Simulation summary

* 4H-silicon carbide, titanium in an interstitial position (Ti_i), polytype 4H, +2 charge state, 2 unpaired electrons, without free-carrier scattering, defect density 1×10^20 cm^-3: PBEsol (partly with r2SCAN force constants) + T-matrix and Boltzmann transport (remark: the same calculation in r2SCAN missed its lab check on dopants that give free carriers; the defect's scattering is probably a little low; leaves out scattering by the defect's spin or reorientation; from a small supercell, whose images affect the defect strongly; the force constants are rough) κL (⊥ c, 300 K) 214 W/mK, lattice thermal conductivity along the c axis at 300 K 183 W/mK